Q: What does DFT-r2SCAN give for In2TeS5 in No. 1?
A: The powder d_eff is 16.8 pm/V, the largest nonlinear optical coefficient d with fundamental and second harmonic polarised in the same direction is 34.0 pm/V and the Miller δ is 0.115 pm/V.

Task: estimate the DFT-r2SCAN result for BaEu2ZnO5 in No. 62 (for T = 300 K).
Answer: 50% thermal conductivity accumulation frequency 48 1/cm and 90% thermal conductivity accumulation frequency 177 1/cm

Q: What does r2SCAN + SOC give for hole carriers in InGa3O6 in No. 8?
A: The Seebeck coefficient at 300 K and a carrier concentration of 1e+18 cm⁻³ is 707 μV K⁻¹, the Seebeck coefficient at 300 K and a carrier concentration of 1e+19 cm⁻³ is 509 μV K⁻¹, the Seebeck coefficient at 300 K and a carrier concentration of 1e+20 cm⁻³ is 311 μV K⁻¹ and the Seebeck coefficient at 300 K and a carrier concentration of 1e+21 cm⁻³ is 117 μV K⁻¹.

Task: estimate the r2SCAN + SOC result for hole carriers in ferroelectric Sn2P2S6.
Answer: Seebeck coefficient at 600 K and a carrier concentration of 1e+18 cm⁻³ 719 μV K⁻¹, Seebeck coefficient at 600 K and a carrier concentration of 1e+19 cm⁻³ 521 μV K⁻¹, Seebeck coefficient at 600 K and a carrier concentration of 1e+20 cm⁻³ 324 μV K⁻¹ and Seebeck coefficient at 600 K and a carrier concentration of 1e+21 cm⁻³ 133 μV K⁻¹

Q: What does DFT-r2SCAN give for Li16Nb2ON8 in R-3?
A: The lithium phonon band centre is 425 1/cm, the niobium phonon band centre is 274 1/cm, the oxygen phonon band centre is 365 1/cm and the nitrogen phonon band centre is 468 1/cm.

Task: estimate the r2SCAN+rVV10 result for H5As3O10 in No. 2.
Answer: heat of formation -1.2 eV atom⁻¹
Experiment gives (As2O5)3(H2O)5 (phase not stated) a formation enthalpy of -4248.4 kJ/mol, or -1.2231 eV/atom (298 K).

Task: estimate the DFT-r2SCAN result for FeSi-type PtAl.
Answer: (1/ρ)(dρ/dT) at 300 K 0.36 % per K, specific electrical resistance at 77 K 4.0 uOhm cm, 8 nm wire resistivity at 300 K along the best of three axes 73 uOhm cm, current-weighted MFP at 300 K 19 nm, Drude scattering time τ at 300 K 26 fs and electron thermal conductivity k_e at 300 K (WF law) 32 W m-1 K-1

Q: What does r2SCAN+rVV10 give for Ba4GeI4 in C2/m (at 300 K)?
A: The percentage ratio of third-order to harmonic forces under classical thermal sampling is 25, the 100 × τ_4ph⁻¹/τ_total⁻¹ for heat-carrying modes is 11 and the Wigner coherence term as a percentage of total κ_L is 9.

Task: estimate the r2SCAN and r2SCAN+rVV10 result for SrTeSe2 in No. 31.
Answer: highest LO frequency of the IR-active modes 210 1/cm

Q: What does r2SCAN+rVV10 give for CaHAsO4·2H2O in Cc?
A: The calcium phonon band centre is 216 1/cm, the hydrogen phonon band centre is 1671 1/cm, the arsenic phonon band centre is 322 1/cm and the oxygen phonon band centre is 424 1/cm.

Task: estimate the DFT-r2SCAN result for L12 HfAl3 in No. 221.
Answer: rms Fermi velocity √⟨v_F²⟩ 0.94 ×10⁶ m/s, ω_log 21 meV, Allen–Dynes root-mean-square phonon frequency ω_2 26 meV, λ⟨ω²⟩ 270 meV², phonon energy at which the cumulative electron-phonon coupling λ(ω) reaches half its total 25 meV and phonon cutoff energy 43 meV

Task: estimate the DFT-HSE06 result for Ba2FeTeO6 in No. 12.
Answer: high-frequency dielectric constant 3.93, refr. index 1.98, n_max − n_min 0.025, normal-incidence reflectivity from ε_∞ 0.109 and electronic polarizability α_e 16.9 Å³ per formula unit

Task: estimate the DFT-r2SCAN result for KBe2(BO3)F2 in No. 155.
Answer: Fröhlich coupling constant α for electrons 3.59, electron-polaron binding energy E_b 219 meV, electron polaron mass 1.3 m_0, Frohlich coupling strength for holes 10.1 and mean polar LO phonon energy 58 meV

Task: estimate the DFT-r2SCAN result for CsLiCrO4 in No. 14.
Answer: highest LO frequency of the IR-active modes 1008 1/cm

Q: What does DFT-r2SCAN give for CaZnSnF6 in No. 149 (remark: signs depend on the cell's orientation)?
A: The NLO coefficient d22 is -0.31 pm/V.

Task: estimate the DFT-HSE06 result for cryolite-type Na3ScCl6.
Answer: high-frequency dielectric constant 2.72, refr. index 1.65, n_max − n_min 0.011, normal-incidence reflectivity from ε_∞ 0.060 and electronic polarizability α_e 20.4 Å³ per formula unit